Calculated properties

At the one-shot HSE06 on r2SCAN+rVV10 orbitals and geometries level, a free-standing (011) film of 8 cation layers cut from polar orthorhombic (Pca21) ZrO2 (polar axis c, with 1 × (O replaced by NH) on each face per 38 Å² cell) (remark: not checked against measurements; includes the effect of the field from its faces' net charge; the bare film is only metastable; it may have no barrier to the lower form; only metastable) shows an energy change from the bare film (per O replaced by NH, taking up NH3 and giving off H2O, negative if favorable) of 1.050 eV.
At the PBEsol on r2SCAN+rVV10 geometries level, an unsupported 6-cation-layer (100) slab cleaved from ferroelectric o-Hf₀.₅Zr₀.₅O₂ (Pca21) (peroxide-forming O adatoms at a coverage of 2 per 26 Å² on each side, polar axis along [001], Hf and Zr on alternating planes) (remark: not checked against measurements; the bare film is only metastable) shows an energy change from the bare film (per O added as a peroxide, taking up O2, negative if favorable) of 0.234 eV.
At the PBEsol on r2SCAN+rVV10 geometries level, a free-standing (011) film of 6 cation layers cut from polar orthorhombic (Pca21) HfO2 (polar axis c, 1×2 cell, with 1 × (O²⁻ added on the positive face and O²⁻ taken off on the negative face) per 74 Å² cell) (remark: not checked against measurements; the bare film is only metastable) shows an energy change from the bare film (per pair of charges put on the faces, negative if favorable) of -2.168 eV.